First-principles data

| Crystal | Space group | Case | Functional | Remark | Formation enthalpy [eV/atom] |
|---|---|---|---|---|---|
| Si2CGe | Pmn21 | - | LDA | doubtful: it includes the strain energy of another functional's geometry | 0.16 |
| NbSb₅O₆ | #139 | - | MACE-MPA-0 (machine-learned potential) | - | -0.96 |
| L10 CoPt | P4/mmm | - | r²SCAN | doubtful: it includes the strain energy of another functional's geometry | -0.15 |
| ordered InAl₀.₅Ga₀.₅O₃ | #146 | - | r²SCAN | - | -2.22 |
| SbI₃Cl₃F₅ | #1 | - | LDA | doubtful: it includes the strain energy of another functional's geometry | -1.38 |
| TaW₂C₃ | #187 | - | GGA-PBEsol | - | -0.25 |
| Ta₅NbN₃ | #8 | - | GGA-PBEsol | - | -1.07 |
| Na₂TaAsO₆ | #148 | - | r²SCAN | - | -2.21 |
| Fe₄Sb₃AsS₄ | #1 | - | GGA-PBEsol | - | -0.51 |
| MgSiTe₃ | #160 | two-dimensional (2D) nanosheet, 1 monolayer | LDA | doubtful: it includes the strain energy of another functional's geometry | -0.15 |
| CaCu5-type LaCo₅ | - | - | MACE-MPA-0 (machine-learned potential) | - | -0.01 |
| Ti₂Cu₁₂AlNi | #42 | - | SCAN | doubtful: it includes the strain energy of another functional's geometry | -0.08 |